ScAg₅Zn₂ (Amm2)
functional: r²SCAN
absorption of a small sphere in water (400 to 700 nm): 18 μm²/μm³
absorption of a small sphere in water (700 to 1350 nm): 4.3 μm²/μm³

Pd₅Au₂Ga (I4/mmm)
functional: r²SCAN
absorption of a small sphere in water (400 to 700 nm): 18 μm²/μm³
absorption of a small sphere in water (700 to 1350 nm): 3.5 μm²/μm³

Ta₃O₂ (Aem2)
functional: r²SCAN
absorption of a small sphere in water (400 to 700 nm): 12 μm²/μm³
absorption of a small sphere in water (700 to 1350 nm): 2.6 μm²/μm³

IrTe₅ (C2/m)
functional: r²SCAN+rVV10
absorption of a small sphere in water (400 to 700 nm): 18 μm²/μm³
absorption of a small sphere in water (700 to 1350 nm): 4.2 μm²/μm³